zirconium mononitride in P63/mmc by PBEsol (remark: without LO-TO splitting) -> highest zone-center phonon 643 cm⁻¹